Calculated properties

Pd₆ZnAs (P4/mmm) / r²SCAN / volume 14.8 Å³ per atom
Y₆C₃S (P2₁/m) / r²SCAN / mean Bader basin volume (Y) 19.9 Å³ / mean Bader basin volume (C) 21.5 Å³ / mean Bader basin volume (S) 28.2 Å³
Ca₂Ag₃AlGe₄ (P4̄m2) / r²SCAN / interband ε2 (3 eV) 19 / interband ε2 (5 eV) 5.9
SrPdZn₂ (Cmcm) / r²SCAN / reflectance (450 nm) 51 % / reflectance (550 nm) 67 % / reflectance (633 nm) 69 % / reflectance (650 nm) 70 %
La₃YFe₄O₁₂ (Pm) / HSE06 / theoretical band gap 3.64 eV
MgIrGa3 (P21/m), 193Ir Mössbauer spectrum / r²SCAN / isomer shift against Ir metal (Ir) 0.01 mm/s
Ca₃AuGa₂ (Cmmm) / r²SCAN (remark: elastically unstable) / elastic constant (C44) 35.4 GPa / elastic constant (C55) 40.7 GPa / elastic constant (C66) -6.1 GPa
Sr3Ag8In3 (Immm) / r²SCAN / reflectance (450 nm) 69 % / reflectance (550 nm) 74 % / reflectance (633 nm) 73 % / reflectance (650 nm) 74 %
Li₃IBr₂ (Imm2) / r²SCAN+rVV10 / mean Bader charge (Li) 0.90 e / mean Bader charge (I) -0.87 e / mean Bader charge (Br) -0.91 e
La₃CrWO₆S₃ (P6₃/m) / r²SCAN / mean Bader basin volume (La) 18.1 Å³ / mean Bader basin volume (Cr) 9.0 Å³ / mean Bader basin volume (W) 9.2 Å³ / mean Bader basin volume (O) 12.4 Å³ / mean Bader basin volume (S) 22.7 Å³
La₂Rh₃AgAs₄ (P4̄m2) / r²SCAN / electrons per atom (filled shells, Ag 4d) 9.7 / band centre from the Fermi level (filled shells, Ag 4d) -5.42 eV / electrons per atom (filled shells, As 4s) 1.6 / band centre from the Fermi level (filled shells, As 4s) -11.72 eV / electrons per atom (filled shells, As 4p) 3.5 / band centre from the Fermi level (filled shells, As 4p) -3.95 eV
Fe2CuGe2 (Pmma) / r²SCAN / colour CIELAB (L*) 78 / colour CIELAB (a*) -1 / colour CIELAB (b*) 0.00 / colour CIELAB (C*) 1